First-principles data

Task: estimate the r2SCAN result for NaPtRhO4 (space group Imma).
Answer: mean Bader atomic volume of sodium 9.0 Å3, mean Bader atomic volume of platinum 13.6 Å3, mean Bader atomic volume of rhodium 12.8 Å3 and mean Bader atomic volume of oxygen 12.7 Å3

Task: estimate the r2SCAN result for La4RuCd (space group F-43m).
Answer: elastic tensor component C11 69.3 GPa, elastic tensor component C12 39.3 GPa and elastic tensor component C44 15.4 GPa